Calculated properties

Task: estimate the r2SCAN ΔSCF on r2SCAN+rVV10 geometries result for a surface In atom (bonded to 3 O, and to O of the adsorbate; 1.5 Å below the adsorbate-free surface's top heavy atom) beside reacted H2O (split into OH (on Ga and In) and H (on O)) on clean a-InGaZnO4 slab (at a coverage of 0.86/nm²) (remark: its lab check passed, but had no case like this; one small patch, and a learned potential made the glass; its calibration, in a metal, may not carry over; other products may be lower).
Answer: In 3d5/2 core-electron binding energy (CEBE) from the adsorbate-free substrate's vacuum level on a scale anchored to one measured line 451.18 eV

Task: estimate the r2SCAN+rVV10 result for the reaction O-HfBr3* + H2O + H2O → O-HfBr2(OH)* + HBr + H2O (co-reactant's ligand exchange; following O-H* + HfBr4 → O-HfBr3* + HBr; the grafted Hf is bonded to one O and one OH of the surface) on alpha-cristobalite SiO2 (101) surface, single silanol coverage 4.9 /nm² (1.63 nm² supercell) (remark: the saddle covers only part of the step).
Answer: R(H-O) in the transition-state geometry, new bond 1.08 Å, R(H-Br) in the transition-state geometry, new bond 1.91 Å, R(Hf-O) in the transition-state geometry, new bond 2.03 Å, R(O-H) in the transition-state geometry, shorter of the two bonds broken 1.07 Å, R(O-H) in the transition-state geometry, longer of the two bonds broken 1.37 Å and d(Hf–Br) at the TS (bond cleaved) 4.11 Å